Calculated properties

According to r2SCAN, monoclinic LiTa3O8(010) in C2/c, no. 15 (2 O termination above 2 O and Ta) has an occupied surface-state level above the bulk VBM of 0.14 eV and a mean in-plane tensile surface stress of 0.9 N/m. At the r2SCAN level, triclinic BiCuW2O8(101) in P-1, no. 2 (O termination above O and O) shows an occupied surface-state level above the bulk VBM of 0.18 eV and a mean in-plane tensile surface stress of 1.6 N/m. According to r2SCAN, monoclinic Al2Ge2O7(010) in P2_1/c, no. 14 (2 O termination above Al) has an occupied surface-state level above the bulk VBM of 0.12 eV, an unoccupied surface-state position below the conduction band edge of 0.22 eV and a mean in-plane tensile surface stress of 5.7 N/m. At the r2SCAN level, the (10-12) surface of CaSnTeO6 in P-31c (ending in 2 O over O) shows an occupied surface-state level above the bulk VBM of 1.23 eV, an unoccupied surface-state position below the conduction band edge of 0.30 eV and a mean in-plane tensile surface stress of 0.9 N/m. At the r2SCAN level, monoclinic palladium(II) disulfate(12-1) in P2_1/c, no. 14 (a half layer of O termination above 2 O, a half layer of O and SO2) shows an occupied surface-state level above the bulk VBM of 0.30 eV, an unoccupied surface-state position below the conduction band edge of 0.86 eV and a mean in-plane tensile surface stress of 1.2 N/m. According to r2SCAN, the (111) surface of Cu2O in Fd-3m (ending in half a plane of Cu over O) has an occupied surface-state level above the bulk VBM of 0.39 eV, an unoccupied surface-state position below the conduction band edge of 0.60 eV and a mean in-plane tensile surface stress of 0.0 N/m. According to r2SCAN, orthorhombic CsLiCdP2O7(210) in Pmc2_1, no. 26 (a half layer of O termination above a half layer of Cs2Li4O4, a half layer of O and O) has an occupied surface-state level above the bulk VBM of 1.33 eV, an unoccupied surface-state position below the conduction band edge of 0.38 eV and a mean in-plane tensile surface stress of -0.3 N/m. At the r2SCAN level, the (010) surface of Zr2WO4(PO4)2 in Pbcn (ending in 2 O over 2 O (out of WO2), W (out of WO2) and 2 P) shows an occupied surface-state level above the bulk VBM of 1.64 eV, an unoccupied surface-state position below the conduction band edge of 0.20 eV and a mean in-plane tensile surface stress of 0.4 N/m. According to r²SCAN+U, tetragonal ScZrMoO6(110) in P4_2nm, no. 102 (O termination above 2 O) has an occupied surface-state level above the bulk VBM of 0.20 eV and a mean in-plane tensile surface stress of 0.9 N/m. At the r2SCAN level, orthorhombic BiCuO3(001) in Pnma, no. 62 (a half layer of Bi2Cu2 termination above O, 2 O, 2 O, O, Bi2Cu2 and O) shows an occupied surface-state level above the bulk VBM of 0.36 eV and a mean in-plane tensile surface stress of 0.0 N/m. According to r2SCAN, trigonal BaAlSiH(11-20) in P3m1, no. 156 (BaAlSiH termination above BaAlSiH) has an occupied surface-state level above the bulk VBM of 0.13 eV and a mean in-plane tensile surface stress of 1.2 N/m. At the r²SCAN+rVV10 level, monoclinic BaSrSiS4(010) in P2_1/m, no. 11 (a half layer of S termination above BaSrSiS2) shows an occupied surface-state level above the bulk VBM of 0.18 eV and a mean in-plane tensile surface stress of 0.1 N/m. At the r2SCAN level, triclinic Cu5O4(PO4)2(100) in P-1, no. 2 (O (out of 3 O) termination above O, a half layer of P, 2 O (out of 3 O) and O) shows an occupied surface-state level above the bulk VBM of 0.12 eV, an unoccupied surface-state position below the conduction band edge of 0.15 eV and a mean in-plane tensile surface stress of 0.5 N/m. At the r2SCAN level, orthorhombic CaReO4Cl·2H2O(110) in Cmcm, no. 63 (O termination above Cl) shows an occupied surface-state level above the bulk VBM of 0.67 eV and a mean in-plane tensile surface stress of 0.5 N/m. At the r2SCAN level, the (100) surface of Y2Mo4O15 in P21/c (ending in half a plane of O over O and MoO) shows an occupied surface-state level above the bulk VBM of 0.28 eV and a mean in-plane tensile surface stress of 0.4 N/m. At the r²SCAN+rVV10 level, orthorhombic LiNO3·3H2O(001) in Cmcm, no. 63 (a half layer of Li termination above O) shows an occupied surface-state level above the bulk VBM of 0.27 eV and a mean in-plane tensile surface stress of 0.0 N/m. According to r2SCAN, trigonal BiRuSbO6(10-12) in P-31c, no. 163 (2 O termination above 2 O and RuSb) has an occupied surface-state level above the bulk VBM of 0.14 eV and a mean in-plane tensile surface stress of 0.0 N/m. According to r2SCAN, pseudobrookite magnesium dititanate(023) (O termination above O and O) has an occupied surface-state level above the bulk VBM of 0.43 eV, an unoccupied surface-state position below the conduction band edge of 0.32 eV and a mean in-plane tensile surface stress of 1.9 N/m. At the r²SCAN+U level, triclinic Sc2V3O8(001) in P-1, no. 2 (Sc termination above 2 O) shows an occupied surface-state level above the bulk VBM of 0.16 eV, an unoccupied surface-state position below the conduction band edge of 0.25 eV and a mean in-plane tensile surface stress of -2.4 N/m. According to r2SCAN, the (010) surface of orthorhombic NaNpO2(CO3) in Pmn2_1, no. 31 (NaO2 termination above O) has an occupied surface-state level above the bulk VBM of 0.36 eV, an unoccupied surface-state position below the conduction band edge of 0.54 eV and a mean in-plane tensile surface stress of -0.4 N/m. According to r2SCAN, the (11-2) surface of BaGe(AsO4)2 in C2/m (ending in O over O, O, O and BaGeAs2) has an occupied surface-state level above the bulk VBM of 0.41 eV and a mean in-plane tensile surface stress of 1.1 N/m. At the r2SCAN level, the (10-10) surface of NaBe4SbO7 in P63mc (ending in half a plane of O over NaBeSbO) shows an occupied surface-state level above the bulk VBM of 1.57 eV, an unoccupied surface-state position below the conduction band edge of 0.76 eV and a mean in-plane tensile surface stress of 0.8 N/m. At the r2SCAN level, orthorhombic AgCd2GaS4(010) in Pmn2_1, no. 31 (Cd2S2 termination above GaS) shows an occupied surface-state level above the bulk VBM of 0.16 eV and a mean in-plane tensile surface stress of 0.1 N/m. According to r²SCAN+U, tetragonal Rb2CoF4(100) in I4/mmm, no. 139 (Rb2CoF4 termination above Rb2CoF4) has an occupied surface-state level above the bulk VBM of 0.11 eV and a mean in-plane tensile surface stress of 0.7 N/m. According to r2SCAN, the (110) surface of ullmannite-type IrSbSe in P213 (ending in Se over Ir2SbSe) has an occupied surface-state level above the bulk VBM of 0.73 eV, an unoccupied surface-state position below the conduction band edge of 0.64 eV and a mean in-plane tensile surface stress of 0.7 N/m. At the r2SCAN level, tetragonal MgGa2SnN4(101) in I-42m, no. 121 (a half layer of Mg termination above N) shows an occupied surface-state level above the bulk VBM of 0.52 eV, an unoccupied surface-state position below the conduction band edge of 0.22 eV and a mean in-plane tensile surface stress of 0.6 N/m. According to r2SCAN, monoclinic Ba2V2Te2O11(100) in P2_1/m, no. 11 (2 O termination above 2 Ba) has an occupied surface-state level above the bulk VBM of 0.10 eV and a mean in-plane tensile surface stress of -0.3 N/m. At the r2SCAN level, the (010) surface of matsubaraite (Sr4Ti5Si4O22) in C2/m, no. 12 (a half layer of Ti2O12 termination above Sr4Ti3Si4O10) shows an occupied surface-state level above the bulk VBM of 1.21 eV and a mean in-plane tensile surface stress of 1.6 N/m. According to r2SCAN, triclinic K2H7P3O9(101) in P-1, no. 2 (H (out of HO) termination above O, H, HO, P, O (out of HO) and P) has an occupied surface-state level above the bulk VBM of 0.15 eV and a mean in-plane tensile surface stress of 0.0 N/m. At the r2SCAN level, monoclinic SrCa5O6(10-1) in C2/m, no. 12 (SrCa5O6 termination above SrCa5O6) shows an occupied surface-state level above the bulk VBM of 0.13 eV, an unoccupied surface-state position below the conduction band edge of 0.60 eV and a mean in-plane tensile surface stress of 2.0 N/m. According to r²SCAN+U, rhombohedral NiSnF6(10-14) in R-3, no. 148 (a half layer of F termination above a half layer of F and NiSnF2) has an occupied surface-state level above the bulk VBM of 0.30 eV, an unoccupied surface-state position below the conduction band edge of 0.35 eV and a mean in-plane tensile surface stress of 0.4 N/m. According to r²SCAN+U, triclinic Hf2MoO6(01-1) in P-1, no. 2 (O termination above O and Hf2MoO2) has an occupied surface-state level above the bulk VBM of 0.82 eV and a mean in-plane tensile surface stress of 3.5 N/m.